Computed values

formula, space group, system, method, remark, result
KHg2(110) surface, Imma, thickness t = 10.8 Å, LDA, doubtful, mean density of states in a window of roughly ±0.2 eV centred on E_F 0.476 states/eV per atom
MgPt2Al, P21, "(001) surface, 10.0 Å film", rev-vdW-DF2, doubtful, mean density of states in a window of roughly ±0.2 eV centred on E_F 0.406 states/eV per atom
CoCuAl2(110) surface, P4/mmm, thickness t = 6.1 Å, LDA, -, mean density of states in a window of roughly ±0.2 eV centred on E_F 0.579 states/eV per atom; largest single-site spin moment (m_max) 0.018 μ_B
NiSi, -, "(001) surface slab, thickness ~8 Å, Al replacing the outermost Si atoms", PBE, doubtful, mean density of states in a window of roughly ±0.2 eV centred on E_F 0.408 states/eV per atom
Fe3C2, I4/mmm, -, PBE, -, mean density of states in a window of roughly ±0.2 eV centred on E_F 0.960 states/eV per atom; spin polarization near E_F -42.77 %; largest single-site spin moment (m_max) 1.935 μ_B
CoAl3(111) surface, Pm-3m, thickness t = 8.7 Å, PBE, -, mean density of states in a window of roughly ±0.2 eV centred on E_F 0.552 states/eV per atom
Au, Fm-3m, "(111) surface, 11.8 Å film", PBE, -, mean density of states in a window of roughly ±0.2 eV centred on E_F 0.306 states/eV per atom
TiNbCN(11-20) surface, R3m, thickness t = 9.3 Å, PBEsol, doubtful, mean density of states in a window of roughly ±0.2 eV centred on E_F 0.335 states/eV per atom
TiGeSi, F222, "(110) surface, 6.3 Å film", PBE, -, mean density of states in a window of roughly ±0.2 eV centred on E_F 0.463 states/eV per atom
Ti2Ga(10-10) surface, P6_3/mmc, thickness t = 11.6 Å, PBE, -, mean density of states in a window of roughly ±0.2 eV centred on E_F 1.488 states/eV per atom
ZrTi2SnTe8, P2/m, "two-dimensional crystal, 1-layer slab", r2SCAN, -, mean density of states in a window of roughly ±0.2 eV centred on E_F 0.357 states/eV per atom
PtAl, -, "(001) surface slab, thickness ~7 Å, Ge replacing the outermost Al atoms", r2SCAN, -, mean density of states in a window of roughly ±0.2 eV centred on E_F 0.345 states/eV per atom
AlB2, -, "(11-20) surface slab, thickness ~8 Å, W replacing the outermost Al atoms", LDA, -, mean density of states in a window of roughly ±0.2 eV centred on E_F 0.244 states/eV per atom
NbW2S6, Cm, "sheet, 1 layer", PBE+D3(BJ), -, mean density of states in a window of roughly ±0.2 eV centred on E_F 0.395 states/eV per atom
AuCuFe2Bi2, -, "(001) surface slab, thickness ~8 Å, P replacing the outermost Bi atoms", PBEsol, -, mean density of states in a window of roughly ±0.2 eV centred on E_F 1.228 states/eV per atom; spin polarization near E_F -78.21 %; largest single-site spin moment (m_max) 3.065 μ_B
TaW3Mo, Fmm2, -, r2SCAN, -, mean density of states in a window of roughly ±0.2 eV centred on E_F 0.397 states/eV per atom
Nb3TiO8, Cmmm, "(010) surface, 10.4 Å film", PBE, -, mean density of states in a window of roughly ±0.2 eV centred on E_F 0.593 states/eV per atom
SrNi2Ge2(100) surface, I4/mmm, thickness t = 4.2 Å, PBE, -, mean density of states in a window of roughly ±0.2 eV centred on E_F 0.605 states/eV per atom
RbRu2Ge2(010) surface, Fddd, thickness t = 5.3 Å, PBE, -, mean density of states in a window of roughly ±0.2 eV centred on E_F 1.027 states/eV per atom
CoNiSi4(100) surface, C2/m, thickness t = 18.5 Å, PBEsol, -, mean density of states in a window of roughly ±0.2 eV centred on E_F 0.195 states/eV per atom
Ta2AsP, Imm2, "(010) surface, 5.1 Å film", PBE, -, mean density of states in a window of roughly ±0.2 eV centred on E_F 0.824 states/eV per atom
ZrN, P6_3/mmc, -, PBE, -, mean density of states in a window of roughly ±0.2 eV centred on E_F 0.263 states/eV per atom
PtSn4, Ccce, -, LDA, -, mean density of states in a window of roughly ±0.2 eV centred on E_F 0.350 states/eV per atom
Ti2TaW3(11-20) surface, P3m1, thickness t = 9.0 Å, r2SCAN, -, mean density of states in a window of roughly ±0.2 eV centred on E_F 1.133 states/eV per atom